First-principles data

## Fe8MnPt3 (Cmmm), neutral iron antisite on the platinum site (Fe_{Pt}) (next to 10 Fe and 2 Mn), 24-atom host supercell
DFT (PBEsol) results
remark: not the ground state
density of states N(E) averaged over approximately EF ± 0.4 eV: 1.320 states/eV per atom
spin polarisation near the Fermi level: -19.73 %
net spin magnetisation per cell: 51.35 μB
maximum spin magnetic moment on a single atom: 2.912 μB

## Ra2SrPtO6 (Fm-3m), Lu substituting for Ra, 1 in 8
r2SCAN meta-GGA results
density of states N(E) averaged over approximately EF ± 0.4 eV: 0.625 states/eV per atom

## Al3Ge2Mg3Pd (P-62m)
DFT-LDA results
density of states N(E) averaged over approximately EF ± 0.4 eV: 0.247 states/eV per atom

## Fe7Ni2Pt3 (P2/m), neutral nickel-site vacancy (V_{Ni}), 24-atom host supercell
N12 results
density of states N(E) averaged over approximately EF ± 0.4 eV: 1.084 states/eV per atom
spin polarisation near the Fermi level: -39.80 %
net spin magnetisation per cell: 40.84 μB
maximum spin magnetic moment on a single atom: 2.652 μB

## Pt4SSe2Te5 (P3m1), neutral selenium-site vacancy (V_{Se}) (site 2 of 2), 36-atom host supercell
rVV10 results
density of states N(E) averaged over approximately EF ± 0.4 eV: 0.423 states/eV per atom

## K3Mn2O8 (R-3m), neutral oxygen-site vacancy (V_{O}) (5-fold site), 26-atom host supercell
r2SCAN meta-GGA results
density of states N(E) averaged over approximately EF ± 0.4 eV: 0.332 states/eV per atom
spin polarisation near the Fermi level: 94.79 %
net spin magnetisation per cell: 4 μB
maximum spin magnetic moment on a single atom: 1.270 μB

## Si3Sn (Pm)
HSE06 hybrid DFT results
density of states N(E) averaged over approximately EF ± 0.4 eV: 0.075 states/eV per atom

## CrIr6Ti (P-6m2), neutral chromium antisite on the iridium site (Cr_{Ir}) (site 2 of 2), 24-atom host supercell
HSE06 hybrid DFT results
remark: doubtful: the cells may be in different spin or electronic states, so their differences needn't come from the stated change
density of states N(E) averaged over approximately EF ± 0.4 eV: 0.528 states/eV per atom
net spin magnetisation per cell: 7.864 μB

## Ca2RuPt3Si4 (P-4m2), neutral Pt-on-Si antisite (site 2 of 3), 30-atom cell
DFT (PBEsol) results
density of states N(E) averaged over approximately EF ± 0.4 eV: 0.401 states/eV per atom

## Pd7Y (Fm-3m), lanthanum replacing yttrium (La_{Y}), 1 of 4 replaced
r2SCAN+SOC results
density of states N(E) averaged over approximately EF ± 0.4 eV: 1.012 states/eV per atom

## AgBaNb6O9 (Cm), dopants close together
optPBE-vdW results
density of states N(E) averaged over approximately EF ± 0.4 eV: 0.263 states/eV per atom

## L12 Rh3Ti
HSE12s results
density of states N(E) averaged over approximately EF ± 0.4 eV: 0.566 states/eV per atom